Computed values

(11-20) CrI6TlV surface (P312, trigonal), 7.1 Å thick film by MACE-MPA-0 (machine-learned potential) => specific surface energy 0.11 J m-2
(001) BaSn2Zn surface (Cmcm, orthorhombic), 7.1 Å thick film by r²SCAN => calculated bandgap energy 0.00 eV
AsIn6P5 (P-4m2, tetragonal) by SCAN+rVV10 => calculated largest energy gap near the Fermi level 0.699 eV, calculated occupied-unoccupied gap 0.699 eV
Ca3Sn (P63/mmc), (10-11) surface, 8.2 Å film by SOGGA (remark: doubtful: it includes the strain energy of another functional's geometry) => specific surface energy 0.90 J m-2
(11-20) Ga2Pd2YZn surface (P-3m1, trigonal), 6.4 Å thick film by r²SCAN => calculated bandgap energy 0.00 eV
(110) PtY5Zn4 surface (P4/mmm, tetragonal), 7.5 Å thick film by PBEsol => calculated bandgap energy 0.00 eV
AgAuH6Rb2 (I4/mmm, tetragonal) by mBJ => calculated largest energy gap near the Fermi level 2.467 eV, calculated occupied-unoccupied gap 2.467 eV
UFeAs2 (P4/nmm), (100) surface, 5.9 Å film by PBEsol => DOS within ~0.2 eV of E_F 1.750 states/eV per atom, spin polarisation near the Fermi level 58.03 %
Hf4NbZn5 (P4/mmm, tetragonal) by optB88-vdW (remark: doubtful) => DOS within ~0.2 eV of E_F 0.534 states/eV per atom
AlSb (aluminum antimonide) (Cm, monoclinic), (010) face, 9.6 Å thick film by HSE06 => calculated bandgap energy 0.00 eV; vs lab value: bulk AlSb (cubic, F-43m): band gap 1.62 eV (298 K)
PtSSe (C2/m, monoclinic), 2D sheet, 1-layer by BEEF-vdW => VBM depth below vacuum 6.20 eV
(100) CHfNZr surface (I-4m2, tetragonal), 6.9 Å thick film by r²SCAN => mean nearest-neighbour distance 2.242 Å, film thickness measured between the outermost atomic centers 4.755 Å, minimum interatomic distance 2.171 Å
AsBi3Se2 (C2/c, monoclinic) by r²SCAN => minimum interatomic distance 2.940 Å
AlAuNb (P-6m2, hexagonal) by HSE06 (remark: doubtful: it includes the strain energy of another functional's geometry) => formation energy per atom -0.29 eV per atom
CuFe2Ga3 (P4/mmm, tetragonal) by r²SCAN => net magnetization 0.64 μB per atom
beta-lutetium pyrosilicate, Re_Si, substituted fraction x = 1/6 by r²SCAN => net spin magnetisation per cell 1 μ_B